1. α-Ga2O3 [R-3c], (01-15) surface: r²SCAN surface energy per unit area 1.56 J/m^2
2. (100)-oriented Hf₃Se₄ surface [I4₁32]: r²SCAN+rVV10 (remark: perhaps lowered by a distortion) surface energy per unit area 0.61 J/m^2
3. (100)-oriented MgCd₂Se₃ surface [Imm2]: r²SCAN surface energy per unit area 0.43 J/m^2
4. Pd4Cu3 [C2/m], (11-1) surface: r²SCAN surface energy per unit area 1.60 J/m^2
5. (112̄0)-oriented 1T-germanium ditelluride surface [P3̄m1]: r²SCAN+rVV10 surface energy per unit area 0.14 J/m^2
6. HoRhO3 [Pnma], (101) surface: r²SCAN (remark: may be polar) surface energy per unit area 2.06 J/m^2
7. MnFe3Al2 [Cmmm], (131) surface: r²SCAN surface energy per unit area 1.86 J/m^2
8. (0001)-oriented CdWN₂ surface [P6₃/mmc]: r²SCAN+rVV10 surface energy per unit area 1.23 J/m^2
9. K2B4O5(OH)4·H2O [P-1], (100) surface: r²SCAN surface energy per unit area 0.26 J/m^2
10. ScZr2Sb [P42/mmc], (112) surface: r²SCAN surface energy per unit area 1.20 J/m^2
11. Zr4Re2N [Fd-3m], (110) surface: r²SCAN surface energy per unit area 2.26 J/m^2
12. (110)-oriented WGa₁₅Ge₄Sb₈Te₄ surface [Cm]: r²SCAN+rVV10 surface energy per unit area 0.66 J/m^2
13. CrNi15Si24 [P3m1], (0001) surface: r²SCAN surface energy per unit area 1.74 J/m^2
14. (101)-oriented Sc₁₆AgAl₄₇ surface [I4/mmm]: r²SCAN surface energy per unit area 1.39 J/m^2
15. (201)-oriented Zr₃TiC₄ surface [Cmmm]: r²SCAN surface energy per unit area 1.66 J/m^2
16. (001)-oriented MgCoO₂ surface [P4/mmm]: r²SCAN+U+rVV10 surface energy per unit area 1.24 J/m^2
17. (010)-oriented Sc₂GaTe surface [Cmcm]: r²SCAN surface energy per unit area 0.18 J/m^2
18. Ti2TcIr [Fm-3m], (331) surface: r²SCAN+rVV10 surface energy per unit area 3.45 J/m^2
19. (103)-oriented Cd₂SnSiAs₄ surface [I4̄]: r²SCAN+rVV10 surface energy per unit area 0.81 J/m^2
20. (101̄4)-oriented LiSr₃TaO₆ surface [R3̄c]: r²SCAN surface energy per unit area 1.11 J/m^2
21. (112̄2)-oriented Lu₅Si₃C surface [P6₃/mcm]: r²SCAN surface energy per unit area 1.35 J/m^2
22. (110)-oriented Ag₂MgGeS₄ surface [I4̄]: r²SCAN surface energy per unit area 0.62 J/m^2
23. PbLa5Te4 [I4/m], (100) surface: r²SCAN+rVV10 surface energy per unit area 0.79 J/m^2
24. (100)-oriented Ti₃ON₃ surface [I4̄3m]: r²SCAN surface energy per unit area 1.08 J/m^2